MgWO4 (C2/c)
functional: r²SCAN+SOC
SOC-induced valence-band spin splitting: 0.00 meV
spin-splitting parameter α of the valence band: 0.00 eV Å
conduction-band spin splitting: 0.00 meV
spin-splitting strength α in the conduction band: 0.00 eV Å

Ag2HgGeSe2S2 (#42)
functional: r²SCAN+SOC
SOC-induced valence-band spin splitting: 9 meV
spin-splitting parameter α of the valence band: 0.47 eV Å
conduction-band spin splitting: 6 meV
spin-splitting strength α in the conduction band: 0.70 eV Å

BaPtV2O8 (#147)
functional: r²SCAN+SOC
SOC-induced valence-band spin splitting: 0.00 meV
spin-splitting parameter α of the valence band: 0.00 eV Å
conduction-band spin splitting: 0.00 meV
spin-splitting strength α in the conduction band: 0.00 eV Å

Ca5Al2Sb6 (#55)
functional: r²SCAN+SOC
SOC-induced valence-band spin splitting: 0.00 meV
spin-splitting parameter α of the valence band: 0.00 eV Å
conduction-band spin splitting: 0.00 meV
spin-splitting strength α in the conduction band: 0.00 eV Å

Ag2CdGeS4 (Pmn21)
functional: r²SCAN+SOC
SOC-induced valence-band spin splitting: 1 meV
spin-splitting parameter α of the valence band: 0.05 eV Å
conduction-band spin splitting: 0.00 meV
spin-splitting strength α in the conduction band: 0.06 eV Å

C7H8AuBrN2 (#2)
functional: r²SCAN+SOC
SOC-induced valence-band spin splitting: 0.00 meV
spin-splitting parameter α of the valence band: 0.00 eV Å
conduction-band spin splitting: 0.00 meV
spin-splitting strength α in the conduction band: 0.00 eV Å

Ba2GaNbO6 (#166)
functional: r²SCAN+SOC
SOC-induced valence-band spin splitting: 0.00 meV
spin-splitting parameter α of the valence band: 0.00 eV Å
conduction-band spin splitting: 0.00 meV
spin-splitting strength α in the conduction band: 0.00 eV Å

Rb3Y(AsO4)2 (#164)
functional: r²SCAN+SOC
SOC-induced valence-band spin splitting: 0.00 meV
spin-splitting parameter α of the valence band: 0.00 eV Å
conduction-band spin splitting: 0.00 meV
spin-splitting strength α in the conduction band: 0.00 eV Å

Li2HfTiRh2Ge2 (#115)
functional: r²SCAN+SOC
SOC-induced valence-band spin splitting: 0.00 meV
spin-splitting parameter α of the valence band: 0.06 eV Å
conduction-band spin splitting: 0.00 meV

Cs2ThBr4F2 (C2/m)
functional: r²SCAN+SOC
SOC-induced valence-band spin splitting: 0.00 meV
spin-splitting parameter α of the valence band: 0.00 eV Å
conduction-band spin splitting: 0.00 meV
spin-splitting strength α in the conduction band: 0.00 eV Å

high-pressure delta-V2O5
functional: r²SCAN+SOC
SOC-induced valence-band spin splitting: 0.00 meV
spin-splitting parameter α of the valence band: 0.00 eV Å
conduction-band spin splitting: 0.00 meV
spin-splitting strength α in the conduction band: 0.00 eV Å

cubic perovskite RbPbF3
functional: r²SCAN+SOC
SOC-induced valence-band spin splitting: 0.00 meV
spin-splitting parameter α of the valence band: 0.00 eV Å
conduction-band spin splitting: 0.00 meV
spin-splitting strength α in the conduction band: 0.00 eV Å

C5H10N7NaO2 (P-1)
functional: r²SCAN+SOC
SOC-induced valence-band spin splitting: 0.00 meV
spin-splitting parameter α of the valence band: 0.00 eV Å
conduction-band spin splitting: 0.00 meV
spin-splitting strength α in the conduction band: 0.00 eV Å

CsCdP (#129)
functional: r²SCAN+SOC
SOC-induced valence-band spin splitting: 0.00 meV
spin-splitting parameter α of the valence band: 0.00 eV Å
conduction-band spin splitting: 0.00 meV
spin-splitting strength α in the conduction band: 0.00 eV Å

CsZnScS3 (#63)
functional: r²SCAN+SOC
SOC-induced valence-band spin splitting: 0.00 meV
spin-splitting parameter α of the valence band: 0.00 eV Å
conduction-band spin splitting: 0.00 meV
spin-splitting strength α in the conduction band: 0.00 eV Å

Li2WSiN4 (I-4)
functional: r²SCAN+SOC
SOC-induced valence-band spin splitting: 150 meV
conduction-band spin splitting: 0.00 meV
spin-splitting strength α in the conduction band: 0.10 eV Å

Na2TaPN4 (#82)
functional: r²SCAN+SOC
SOC-induced valence-band spin splitting: 120 meV
conduction-band spin splitting: 0.00 meV
spin-splitting strength α in the conduction band: 0.10 eV Å

Na2BiInSe4 (#10)
functional: r²SCAN+SOC
SOC-induced valence-band spin splitting: 0.00 meV
spin-splitting parameter α of the valence band: 0.00 eV Å
conduction-band spin splitting: 0.00 meV
spin-splitting strength α in the conduction band: 0.00 eV Å

Rb2CaGeBr6 (Fm-3m)
functional: r²SCAN+SOC
SOC-induced valence-band spin splitting: 0.00 meV
spin-splitting parameter α of the valence band: 0.00 eV Å
conduction-band spin splitting: 0.00 meV
spin-splitting strength α in the conduction band: 0.00 eV Å

Ba4Ir3TaO12 (#166)
functional: r²SCAN+SOC
SOC-induced valence-band spin splitting: 0.00 meV
spin-splitting parameter α of the valence band: 0.00 eV Å
conduction-band spin splitting: 0.00 meV
spin-splitting strength α in the conduction band: 0.00 eV Å

Ca6Au2N3Cl (#164)
functional: r²SCAN+SOC
SOC-induced valence-band spin splitting: 0.00 meV
spin-splitting parameter α of the valence band: 0.00 eV Å
conduction-band spin splitting: 0.00 meV
spin-splitting strength α in the conduction band: 0.00 eV Å

MgScAlO4 (#160)
functional: r²SCAN+SOC
SOC-induced valence-band spin splitting: 9 meV
conduction-band spin splitting: 0.00 meV

CsNaTiS3 (#15)
functional: r²SCAN+SOC
SOC-induced valence-band spin splitting: 0.00 meV
spin-splitting parameter α of the valence band: 0.00 eV Å
conduction-band spin splitting: 0.00 meV
spin-splitting strength α in the conduction band: 0.00 eV Å

Rb2TeSe4 (C2/m)
functional: r²SCAN+SOC
SOC-induced valence-band spin splitting: 0.00 meV
spin-splitting parameter α of the valence band: 0.00 eV Å
conduction-band spin splitting: 0.00 meV
spin-splitting strength α in the conduction band: 0.00 eV Å

GaTeF (#58)
functional: r²SCAN+SOC
SOC-induced valence-band spin splitting: 0.00 meV
spin-splitting parameter α of the valence band: 0.00 eV Å
conduction-band spin splitting: 0.00 meV
spin-splitting strength α in the conduction band: 0.00 eV Å

Cs3RbNa2As2 (#156)
functional: r²SCAN+SOC
SOC-induced valence-band spin splitting: 49 meV
conduction-band spin splitting: 0.00 meV

Cs2TlIBr2 (#139)
functional: r²SCAN+SOC
SOC-induced valence-band spin splitting: 0.00 meV
spin-splitting parameter α of the valence band: 0.00 eV Å
conduction-band spin splitting: 0.00 meV
spin-splitting strength α in the conduction band: 0.00 eV Å

Cs3NaRe6(CN)6S8 (Pmna)
functional: r²SCAN+SOC
SOC-induced valence-band spin splitting: 0.00 meV
spin-splitting parameter α of the valence band: 0.00 eV Å
conduction-band spin splitting: 0.00 meV
spin-splitting strength α in the conduction band: 0.00 eV Å

CrPHS (#160)
functional: r²SCAN+SOC
SOC-induced valence-band spin splitting: 68 meV
conduction-band spin splitting: 3 meV

Cs3ZnI5 (#62)
functional: r²SCAN+SOC
SOC-induced valence-band spin splitting: 0.00 meV
spin-splitting parameter α of the valence band: 0.00 eV Å
conduction-band spin splitting: 0.00 meV
spin-splitting strength α in the conduction band: 0.00 eV Å

RbSbH2Cl8 (#2)
functional: r²SCAN+SOC
SOC-induced valence-band spin splitting: 0.00 meV
spin-splitting parameter α of the valence band: 0.00 eV Å
conduction-band spin splitting: 0.00 meV
spin-splitting strength α in the conduction band: 0.00 eV Å

KCO (#139)
functional: r²SCAN+SOC
SOC-induced valence-band spin splitting: 0.00 meV
spin-splitting parameter α of the valence band: 0.00 eV Å
conduction-band spin splitting: 0.00 meV
spin-splitting strength α in the conduction band: 0.00 eV Å